Simulation summary

Crystal & Symmetry & System & Functional & Result \\
\hline
HfMn2O3 & P-62c & - & DFT-PBEsol & density of states within about 0.4 eV of the Fermi level 0.510 states/eV per atom; spin polarisation near the Fermi level 15.82 %; largest spin moment on one atom 3.426 μB; energy of mixing from HfO and MnO in the P-62m structure -190.6 meV/atom \\
Ni4Co3Fe2 & C2/m & manganese incorporated on the nickel sublattice (MnNi) (next to 5 Co, 2 Fe and 5 Ni), substitution level 1/16 & DFT-PBEsol & density of states within about 0.4 eV of the Fermi level 1.126 states/eV per atom; spin polarisation near the Fermi level -44.14 %; net spin moment of the cell 51.85 μB; largest spin moment on one atom 2.665 μB \\
Cu2SiTe4 & I-42m & - & vdW-DF3-opt1 & density of states within about 0.4 eV of the Fermi level 0.609 states/eV per atom \\
Sn3Pd6Sr3As2P & Fmm2 & - & DFT-r2SCAN & density of states within about 0.4 eV of the Fermi level 0.432 states/eV per atom; energy of mixing from SrPd2SnP and SrPd2SnAs in the I4mm structure -3.518 meV/atom \\
InAg5 & P-62m & - & vdW-DF2 & density of states within about 0.4 eV of the Fermi level 0.280 states/eV per atom \\
AgSr2 & C2/m & barium incorporated on the strontium sublattice (BaSr) (3-fold site), substitution level 1/24 & DFT-PBEsol & density of states within about 0.4 eV of the Fermi level 0.847 states/eV per atom \\
Ga3Ba2Si & P-6m2 & - & optB88-vdW & density of states within about 0.4 eV of the Fermi level 0.568 states/eV per atom \\
V5S4 & I4/m & Ni substituting for V (7-fold site), 1 in 15 & DFT-PBEsol & density of states within about 0.4 eV of the Fermi level 0.591 states/eV per atom \\